DFT results

r2SCAN run on YCu6O8Cl (Fm-3m) finished: shear modulus = 55 GPa, Young's modulus = 147 GPa